DFT results

ZrSi2 (Cmcm), boron diffusing interstitially, minimum-energy state with B replacing and expelling an Si atom, at the highest saddle for diffusion within the (010) plane, 2 Si and 1 Zr around B, displaced host Si; r2SCAN; energy ħω of the lower of the two B modes transverse to the diffusion path (frozen lattice): 45 meV; ħω of B (stiffer of two modes perpendicular to the path, fixed host): 95 meV
Fe (Im-3m), B at a vacancy trap site, FM, B coordinated by 14 Fe; RPBE; lowest of the three local vibrational mode energies of B (host atoms fixed): 22 meV; B vibrational energy ħω (middle of three modes, frozen host lattice): 22 meV; highest vibrational mode energy ħω of B (host atoms fixed): 22 meV
ScAl (Pm-3m), B trapped at a vacancy of Al, B next to 8 Sc and 6 Al; r2SCAN; lowest of the three local vibrational mode energies of B (host atoms fixed): 30 meV; B vibrational energy ħω (middle of three modes, frozen host lattice): 30 meV; highest vibrational mode energy ħω of B (host atoms fixed): 30 meV
Ta2AlC (P63/mmc), boron trapped by the aluminum vacancy, 4 Al and 6 Ta around the boron atom; r2SCAN; lowest of the three local vibrational mode energies of B (host atoms fixed): 24 meV; B vibrational energy ħω (middle of three modes, frozen host lattice): 35 meV; highest vibrational mode energy ħω of B (host atoms fixed): 39 meV